Computed values

| Crystal | Functional | Remark | Result |
|---|---|---|---|
| cubic ZrCoBi(110) deposited on cubic ScNiBi(110) | r2SCAN+rVV10 | - | work of separation (WoS) 3.29 J/m2; smallest cross-interface atomic separation 2.66 Å; interface dipole -0.14 eV |
| amorphous Ta0.8Dy0.2O1.97N0.22/4H-SiC | r2SCAN with hybrid band edges | a learned potential made the glass; this method failed a lab check: barrier for electrons; 4f levels left out | electron injection barrier 0.10 eV |
| orthorhombic LaRh(001) deposited on tetragonal SrZnF4(001) | r2SCAN+rVV10 | - | smallest cross-interface atomic separation 2.40 Å; interface dipole -1.02 eV |
| nickel(111) in contact with sinoite-type disilicon dinitride oxide (110) | r2SCAN+rVV10 | - | equilibrium interface separation deq 1.77 Å |